{"formula": "melt-quenched amorphous InGaZnO₄ (quench rate 3 K/ps)", "case": "Zn atom (bonded to 4 O; 3.67 Å from the defect) at interstitial H (charge -1; as H on metal; nearest metals Ga at 1.7 Å, Zn at 1.9 Å, Ga at 2.4 Å, Ga at 2.6 Å and Ga at 3.2 Å)", "xc": "r²SCAN", "remark": "not checked against measurements; a learned potential made the glass; usually not the lowest form at this charge; without the cell's charged background, about 0.2 eV higher per unit of positive charge; with the core hole its sign may differ", "initial-state Zn 1s core-level binding energy shift relative to the Zn average in the defect-free film [eV]": -0.13, "defect-induced initial-state shift in the Zn 1s binding energy of the same atom [eV]": -0.03}